Task: estimate the HSE06 result for tetragonal TaRe$_3$ (#129).
Answer: enthalpy of formation -0.11 eV per atom

Q: What does HSE06 give for trigonal B$_3$Al$_3$P$_2$Sb$_4$ (#156)?
A: The enthalpy of formation is 0.22 eV per atom.

Task: estimate the r²SCAN result for orthorhombic ScAgTiS$_4$ (#74).
Answer: enthalpy of formation -1.50 eV per atom

Q: What does r²SCAN give for trigonal WMoAl$_{10}$ (#149)?
A: The enthalpy of formation is -0.23 eV per atom.

Q: What does GGA-PBEsol give for rhombohedral SrCu$_2$Sn (#166)?
A: The enthalpy of formation is -0.26 eV per atom.

Task: estimate the HSE06 result for monoclinic Cd$_2$Hg$_2$SeS$_3$ (#5).
Answer: enthalpy of formation -0.52 eV per atom

Q: What does r²SCAN give for orthorhombic InGaAsP (#24)?
A: The enthalpy of formation is -0.42 eV per atom.

Task: estimate the SG4 result for monoclinic Ga$_2$AlSbTe$_3$ (#8).
Answer: enthalpy of formation -0.19 eV per atom

Task: estimate the GGA-PBEsol result for rhombohedral BaY$_2$Si$_6$ (#166).
Answer: enthalpy of formation -0.48 eV per atom

Task: estimate the GGA-PBEsol result for Ti2GaN (R3m).
Answer: enthalpy of formation -1.32 eV per atom

Q: What does r²SCAN give for orthorhombic Na$_4$AgI$_5$ (#71)?
A: The enthalpy of formation is -1.35 eV per atom.

Q: What does PET-OMAD-S (machine-learned potential) give for orthorhombic Y$_2$InGa (#38)?
A: The enthalpy of formation is -0.59 eV per atom.

Task: estimate the GGA-PBEsol result for Au3Cu2Ag (C2/m).
Answer: enthalpy of formation -0.03 eV per atom

Q: What does r2SCAN+rVV10 give for tetragonal TiMoN$_2$ (#141) (remark: doubtful: it includes the strain energy of another functional's geometry)?
A: The enthalpy of formation is -1.15 eV per atom.

Q: What does vdW-DF2 give for rhombohedral LaNi$_2$Ga (#166)?
A: The enthalpy of formation is -0.53 eV per atom.

Task: estimate the GGA-PBEsol result for orthorhombic CaZnHgF$_6$ (#44).
Answer: enthalpy of formation -2.49 eV per atom